First-principles data

[r2SCAN meta-GGA] BaMnCoP2 [I-4m2]: volume = 18 Å³/atom
[DFT (PBEsol)] NaGaSi [P63/mmc]: elastic constant C33 = 35.75 GPa, elastic constant C44 = 11.24 GPa, Poisson's ratio (Hill average) = 0.222, longitudinal speed of sound in a polycrystal = 4.977 km/s, transverse speed of sound in a polycrystal = 2.976 km/s, elastic Debye temperature = 348.1 K
[r²SCAN+SOC] MgPdGa [P-62m], (10-10) surface, 14.9 Å film (remark: doubtful: it includes the strain energy of another functional's geometry): surface energy = 1.1 J/m2
[DFT-LDA] MnTe2 [P-3m1], substitutional Al on the Mn site, 1 in 9: density of states within about 0.4 eV of the Fermi level = 0.611 states/eV per atom, spin polarisation near the Fermi level = 2.02 %, net spin moment of the cell = 23.86 μB, largest spin moment on one atom = 3.339 μB
[MS-B86bl] NiPdAl2 [P2_1]: density of states within about 0.4 eV of the Fermi level = 0.332 states/eV per atom
[PBEsol+DMFT] CaLa3Ti4O12 [Pm], neutral O vacancy (site 2 of 8), 40-atom cell: largest lasting moment of a d shell in the paramagnet = 0.428 μB, largest instantaneous moment of a d shell = 1.359 μB
[DFT (PBEsol)] MgZrGa2 [P4/mmm], substitutional Zn on the Ga site, 1 in 16: density of states within about 0.4 eV of the Fermi level = 0.314 states/eV per atom
[HSE12] TaV2 Laves phase [Fd-3m], substitutional Sc on the Ta site, 1 in 8: density of states within about 0.4 eV of the Fermi level = 0.825 states/eV per atom